First-principles data

Q: What does PBEsol give for CsInBr2 in R-3m?
A: The lowest q = 0 optical phonon frequency ν_opt (minus sign if imaginary) is 34.04 cm-1, the average high-frequency dielectric constant is 3.803, the long-wavelength index of refraction (isotropic average) is 1.950 and the refractive index difference ne − no is -0.096.

Q: What does PBEsol give for TlSbTeO6 in P312, No. 149?
A: The lowest q = 0 optical phonon frequency ν_opt (minus sign if imaginary) is 46.19 cm-1, the average high-frequency dielectric constant is 3.930 and the long-wavelength index of refraction (isotropic average) is 1.982.